Computed values

At the WC level, PdAuCu₂In₄Sn₈ (C2/m) (remark: doubtful: it includes the strain energy of another functional's geometry) shows a mixing enthalpy with respect to P2/m AuCuIn₂Sn₄ and P2/m PdCuIn₂Sn₄ of -0.892 meV/atom.